Calculated properties

Crystal & Space group & Method & Result \\
\hline
Gd₃CaN₄ & Pm-3m & r2SCAN meta-GGA & volume 15.2 Å³/atom \\
PtCa₂O₄ & P-62m & HSE06 hybrid DFT & calculated least direct gap 2.96 eV \\